[r²SCAN] CsCuGeSe3 in #103, (101) slab (remark: perhaps lowered by a distortion): surface energy = 0.22 J/m2
[phonons at Γ and the response to a field (r2SCAN+rVV10)] ZrSn2Se4 in #55, temperature: 900, bands: hse06, carriers: electrons, doping: 19: static permittivity, as AMSET was given it = 24.7, polar phonon's effective energy = 19 meV
[r²SCAN] L12 Pd3Pt: shear modulus = 61 GPa, Young's modulus = 167 GPa
[GGA-PBEsol] Hf2TaN2 in R3m: density = 14.46 g/cm³, energy above competing phases = 69 meV/atom, states at Fermi level = 0.35 per eV per atom
[a fit to the RPA's screening (on r2SCAN's bands)] GaRhO3 in #194: inverse range of the screening = 1.48 Å⁻¹
[AMSET without the carriers' screening of phonons (r2SCAN's bands fitted to HSE06's, with spin-orbit coupling)] sulvanite-type Cu3VTe4, temperature: 600, bands: hse06, carriers: electrons, doping: 19: mobility of electrons at 600 K by AMSET = 34 cm²/(V s), mobility of electrons at 600 K by AMSET along the second-best axis = 34 cm²/(V s), share of polar phonons in the pure crystal's scattering of electrons at 600 K = 92 %, rate at which polar phonons scatter electrons in the pure crystal at 600 K = 35.2 per ps, mobility with 10¹⁹ electrons per cm³ at 600 K by AMSET = 23 cm²/(V s), conductivity with 10¹⁹ electrons per cm³ at 600 K by AMSET = 37 S/cm
[r²SCAN] Al2SnO5 in #10, temperature: 300, grain: 20: lattice thermal conductivity along c at 300 K by the Boltzmann equation in r2SCAN = 16.47 W/(m K)
[r2SCAN+rVV10] SnBi in #225: formation energy = 0.07 eV/atom
[r²SCAN] NaMoF4 in #14: volume = 13.6 Å³/atom
[GGA-PBEsol] Tb5YN4 in #164 (remark: 4f moments left out; the magnetic order is undecided): net magnetic moment = 0.00 μB/atom
[r²SCAN] Li3Ag5Si4P8 in P1: net magnetic moment = 0.00 μB/atom
[r²SCAN] TmTa5B12 in #47: logarithmic mean energy of the phonons that couple in r2SCAN = 23.2 meV, London penetration depth without defects in r2SCAN = 41 nm, coherence length without defects in r2SCAN = 87 nm, spread of the superconducting gap over the Fermi surface in r2SCAN = 57 %, product of λ and the phonons' mean square energy in r2SCAN = 1295 meV²
[r²SCAN] CuAu2TaTe4 in #111, temperature: 300: lattice thermal conductivity in its best direction at 300 K by the Boltzmann equation in r2SCAN = 2.33 W/(m K), mean lattice thermal conductivity with one isotope of each element at 300 K by the Boltzmann equation in r2SCAN = 2.22 W/(m K), share of the heat-carrying phonons' scattering that is by four-phonon collisions at 300 K by the Boltzmann equation in r2SCAN = 13.2 %, free path beyond which half of the heat is carried at 300 K by the Boltzmann equation in r2SCAN = 136.4 nm, lattice thermal conductivity along a at 300 K by the Boltzmann equation in r2SCAN = 2.16 W/(m K), lattice thermal conductivity along b at 300 K by the Boltzmann equation in r2SCAN = 2.16 W/(m K)
[r2SCAN+rVV10] LaTe2 in P4/nmm: shear modulus = 28 GPa, Young's modulus = 72 GPa
[r²SCAN] α-Ta5Si3: density = 13.00 g/cm³, energy above competing phases = -61 meV/atom, cohesive energy = 7.39 eV/atom, states at Fermi level = 0.33 per eV per atom; vs experiment: density 12.66 g/cm³ (tetragonal)
[GGA-PBEsol] Cs5V2Se6 in #12: shear modulus = 5 GPa, Young's modulus = 13 GPa